First-principles data

Calculations on Fe-57 Moessbauer spectrometry of FeAsP (space group P21/c) with r2SCAN yield an isomer shift against α-iron (Fe) of 0.14 mm/s, a quadrupole splitting (Fe) of 1.96 mm/s, a field gradient Vzz (Fe) of 10.3 ×10²¹ V/m² and a field gradient's asymmetry (Fe) of 0.95.